- RuPt2Ni2Ga5 (space group P4mm), at 2 GPa: PBEsol volume per atom 13.2 Å^3/atom
- iron(II) fluoride (FeF<sub>2</sub>) (space group I4/mmm, tetragonal): PBEsol+DMFT largest local d moment surviving at long times in the paramagnet 3.930 μ_B, largest instantaneous d-shell magnetic moment 3.939 μ_B
- Mg<sub>3</sub>LiAg<sub>2</sub> (space group P4/mmm, tetragonal): r2SCAN a-axis lattice constant 3.366 Å, cell parameter along the c axis 9.731 Å, density ρ 4.451 g cm⁻³, average nearest-neighbor distance ⟨d<sub>NN</sub>⟩ 2.865 Å
- chalcopyrite CuBSe<sub>2</sub>, -4.5% biaxial strain in the (001) plane: r2SCAN median photon energy hν for optical transitions 5.049 eV, E<sub>strain</sub> 34.98 meV atom⁻¹, mean in-plane normal stress in the tension-positive convention -7.791 GPa
- Hf<sub>4</sub>Pd<sub>2</sub>AgAu<sub>5</sub> (space group I4mm, tetragonal), I4mm order with 10% unlike pairs: PBEsol ΔH<sub>f</sub> -0.67 eV atom⁻¹
- Mo<sub>2</sub>VCr<sub>2</sub>N<sub>5</sub> (space group R3m, rhombohedral): PBEsol+DMFT theoretical bandgap energy 0.00 eV
- W<sub>2</sub>TiMoTe<sub>8</sub> (space group P3m1, trigonal), +1.6% uniaxial strain along [1-100]: r2SCAN+rVV10 N(E) within ~0.4 eV of E<sub>F</sub> 0.215 states/eV per atom, E<sub>strain</sub> 2.074 meV atom⁻¹, uniaxial normal stress (compression negative) 1.669 GPa
- CuAgCdSiSe<sub>2</sub>Te<sub>2</sub> (space group C2, monoclinic), on the lattice of CuAgZnSiSe2Te2: HSE06 average nearest-neighbor distance ⟨d<sub>NN</sub>⟩ 2.439 Å, avg. NN distance at the Cd site (4 neighbors) 2.723 Å
- YLuIn<sub>2</sub>O<sub>6</sub> (space group P-3m1, trigonal): MACE-MPA-0 (machine-learned potential) B<sub>0</sub> 156 GPa
- MnAuAg (space group I4mm): PET-OMat-S (machine-learned potential) ΔH<sub>f</sub> -0.02 eV atom⁻¹
- CrFe<sub>3</sub> (space group P-6m2, hexagonal): WC ΔH<sub>f</sub> 0.06 eV atom⁻¹
- MgV<sub>2</sub>O<sub>2</sub>F<sub>8</sub> (space group C2/m, monoclinic): rev-vdW-DF2 volume per atom 14.2 Å^3/atom